Simulation summary

Task: estimate the r²SCAN result for AgCrSe₂ in P3̄m1, no. 164.
Answer: in-plane (ab) hole effective mass 0.91 m₀ and hole eff. mass (c direction) 0.51 m₀